Computed values

At the GGA-PBEsol level, MgPt4Pd4 [I4/mmm] shows an average DOS within approximately ±0.4 eV of the Fermi level of 1.040 states/eV per atom.

According to r²SCAN, a gold-for-silver substitution in LuAgSn [P-62m] (11.1% Au substitution) has an average DOS within approximately ±0.4 eV of the Fermi level of 0.159 states/eV per atom.

According to HSE06, Ba2Au5As3 [C222] has an average DOS within approximately ±0.4 eV of the Fermi level of 0.262 states/eV per atom.

According to GGA-PBEsol, a zinc-for-aluminum substitution (8-fold site) in Y2Pt4AgAl3 [P-4m2] (16.7% Zn substitution) has an average DOS within approximately ±0.4 eV of the Fermi level of 0.425 states/eV per atom.